Calculated properties

formula & symmetry & system & theory & remark & result & experiment \\
\hline
PtAuAl4 & #123 & neutral gold vacancy defect, 24-atom cell & r²SCAN & - & density of states within about 0.4 eV of the Fermi level 0.376 states/eV per atom & - \\
CdSn2I6 & #12 & - & HSE06+D3 & - & calculated smallest direct gap 2.743 eV & - \\
RuRh2Pt6 & C2/m & - & optPBE-vdW & - & density of states within about 0.2 eV of the Fermi level 1.627 states/eV per atom & - \\
Sr2CaSnTe4 & P2/m & neutral Ca vacancy, 32-atom cell & r2SCAN+rVV10 & - & calculated widest gap near the Fermi level 2.022 eV; calculated gap between filled and empty levels 0.000 eV & - \\
Mo2AsP & P-6m2 & neutral P vacancy, 36-atom cell, from the pure elements & LDA & doubtful: it includes the strain energy of another functional's geometry & defect formation energy 4.13 eV & - \\
BaAuIn2Si & I4mm & neutral Si-on-Au antisite, 25-atom cell & HSE06 & - & density of states within about 0.4 eV of the Fermi level 0.271 states/eV per atom & - \\
HfSe3 & P21/m & Cd substituting for Se (site 2 of 3), 1 in 24 & rVV10 & - & substitution energy 0.06 eV & - \\
In2Al3P4Sb & #8 & neutral antisite aluminum on the phosphorus sublattice (next to 1 Al and 3 In), 30-atom cell & r²SCAN & - & mean outward shift of the defect site's first shell of neighbours 0.100 Å; largest shift of a host atom 0.167 Å & - \\
Fe6SiSn2 & #189 & - & SCAN & - & energy of formation 0.05 eV per atom & - \\
orthorhombic SiSe2 & - & iridium on the silicon site, 1 in 12 & DD-r2SCANH & doubtful & calculated widest gap near the Fermi level 1.955 eV & undoped SiSe2 (phase not stated): band gap 2.4 eV \\
TaW6Al & #123 & germanium on the aluminum site, 1 in 4 & BEEF-vdW & - & density of states within about 0.4 eV of the Fermi level 0.685 states/eV per atom & - \\
La2Pt4GeSi3 & #115 & neutral antisite lanthanum on the platinum sublattice (site 1 of 3), 30-atom cell, from the pure elements & r²SCAN & - & defect formation energy 2.65 eV & - \\